Q: What does r²SCAN give for a Zn atom (bonded to 3 O; to 4 O without the defect; 2.39 Å from the defect) at an O vacancy holding one H (charge +1; as H on metal; the missing O was bonded to 1 In, 1 Ga and 2 Zn; nearest metals Ga at 1.9 Å, Zn at 2.4 Å, Zn at 2.5 Å, In at 2.8 Å and Ga at 3.3 Å) in amorphous phase of InGaZnO₄ (270 K/ps quench) (remark: such values missed their lab check; a learned potential made the glass)?
A: The nuclear quadrupole coupling constant C_Q of ⁶⁷Zn is 47.9 MHz and the EFG asymmetry parameter η is 0.66.

Q: What does HSE06 on r2SCAN geometries give for a Zn atom (bonded to 4 O; 2.49 Å from the defect) at interstitial H (charge +1; as a hydroxyl; nearest metals Zn at 2.5 Å, Zn at 2.5 Å, Zn at 2.7 Å, Zn at 2.9 Å and Zn at 3.2 Å) in amorphous Ga-Zn oxide (Ga:Zn = 1:2) (remark: such values missed their lab check; a learned potential made the glass; includes a lasting rearrangement of the glass)?
A: The nuclear quadrupole coupling constant C_Q of ⁶⁷Zn is -32.2 MHz.

Q: What does r2SCAN with semicore states give for a Zn atom (bonded to 4 O at 1.94 to 2.07 Å) in amorphous indium gallium zinc oxide with an atomic ratio of In:Ga:Zn = 3:1:2 (pristine structure from quench run 6) (remark: such values missed their lab check; a learned potential made the glass)?
A: The nuclear quadrupole coupling constant C_Q of ⁶⁷Zn is -16.3 MHz.

Task: estimate the HSE06 on r2SCAN geometries result for a Zn atom (bonded to 4 O at 1.94 to 1.98 Å) in In-Zn-O in the amorphous phase (In:Zn at. ratio 1:3) (pristine structure from quench run 1) (remark: such values missed their lab check; a learned potential made the glass).
Answer: nuclear quadrupole coupling constant C_Q of ⁶⁷Zn -11.3 MHz

Task: estimate the LAK on r2SCAN geometries result for a Zn atom (bonded to 4 O at 1.89 to 1.99 Å) in amorphous indium gallium zinc oxide with an atomic ratio of In:Ga:Zn = 2:2:1 (pristine structure from quench run 6) (remark: such values missed their lab check; a learned potential made the glass; the sign means little, as η is near 1).
Answer: nuclear quadrupole coupling constant C_Q of ⁶⁷Zn 12.1 MHz

Task: estimate the r²SCAN result for a Zn atom (bonded to 4 O; 3.56 Å from the defect) at an O vacancy holding two H (charge 0; as two H on metals; the missing O was bonded to 2 In and 1 Ga; nearest metals Ga at 1.8 Å, In at 2.1 Å, Zn at 3.0 Å, In at 3.2 Å and Zn at 3.4 Å) in amorphous indium gallium zinc oxide with an atomic ratio of In:Ga:Zn = 5:1:6 (remark: such values missed their lab check; a learned potential made the glass; includes a lasting rearrangement of the glass).
Answer: nuclear quadrupole coupling constant C_Q of ⁶⁷Zn 17.5 MHz and EFG asymmetry parameter η 0.08

Task: estimate the LAK on r2SCAN geometries result for a Zn atom (bonded to 4 O at 1.94 to 2.13 Å) in amorphous indium gallium zinc oxide with an atomic ratio of In:Ga:Zn = 1:1:4 (pristine structure from quench run 1) (remark: such values missed their lab check; a learned potential made the glass).
Answer: nuclear quadrupole coupling constant C_Q of ⁶⁷Zn 18.2 MHz

Q: What does LAK on r2SCAN geometries give for a Zn atom (bonded to 5 O; to 4 O without the defect; 1.87 Å from the defect) at an O vacancy (charge +2; the missing O was bonded to 2 Ga and 1 Zn; nearest metals Zn at 1.9 Å, Ga at 2.2 Å, Zn at 2.5 Å, Zn at 2.6 Å and Ga at 2.9 Å) in amorphous indium gallium zinc oxide with an atomic ratio of In:Ga:Zn = 1:1:2 (remark: such values missed their lab check; a learned potential made the glass; includes a lasting rearrangement of the glass)?
A: The nuclear quadrupole coupling constant C_Q of ⁶⁷Zn is 16.9 MHz.